## WPd6Zn (P4/mmm), neutral W-on-Zn antisite, 32-atom cell, from the pure elements
PET-OMAD-S (machine-learned potential) results
ΔEf: 2.25 eV

## (110)-oriented Sr2Zr3O8 surface (C2/m), 5.6 Å thick layer
HSE06 results
valence band maximum below the vacuum level: 6.46 eV

## W2Mo3S9Se (Cm), 2D form, 2 layers thick
HSE06+D3(BJ) results
remark: doubtful
valence band maximum below the vacuum level: 5.62 eV

## (11-20)-oriented Ti2GaC surface (R3m), 9.1 Å thick layer
PBEsol results
WF: 3.03 eV

## (010)-oriented Ru2Co3Ni2 surface (Cm), 3.6 Å thick layer
HSE06 results
average DOS within approximately ±0.2 eV of the Fermi level: 0.224 states/eV per atom
spin polarization near the Fermi level: 3.61 %
maximum local spin moment: 2.284 μ_B

## In3Ga4P3As4 (R3m), neutral In vacancy (next to 4 P), 42-atom cell, from the pure elements
r²SCAN+D3(BJ) results
remark: doubtful: it includes the strain energy of another functional's geometry
ΔEf: 4.39 eV

## In2SeS (Imm2), 2D form, 1-layer slab
rVV10 results
electron affinity: 4.83 eV

## Sr3Au2Sn4 (C2/m)
MACE-MPA-0 (machine-learned potential) results
Hill-averaged shear modulus GH: 19.66 GPa
aggregate Young's modulus Y (VRH): 50.67 GPa
isotropic Poisson ratio (VRH): 0.289
longitudinal wave speed cL in a polycrystal: 3.049 km/s
transverse acoustic velocity vT in polycrystalline form: 1.662 km/s
Debye temperature from elastic constants: 178.9 K

## Ag3I2ClBr6 (C2/m)
r2SCAN results
cell volume per atom: 30.7 Å3/atom

## MgHf2C (R3m), Cl substituting for C, 1 in 7
r²SCAN+SOC results
remark: doubtful: it includes the strain energy of another functional's geometry
substitution energy E_sub: 1.79 eV

## Fe3Ga, slab model of the (10-10) surface, ca. 13 Å thick, outermost iron exchanged for cobalt
HSEsol results
net magnetic moment μ: 1.97 μB/atom

## V2MoSi (Ama2), neutral Mo vacancy, 32-atom supercell, elemental reference states
SCAN+rVV10 results
remark: doubtful: it includes the strain energy of another functional's geometry
ΔEf: 3.24 eV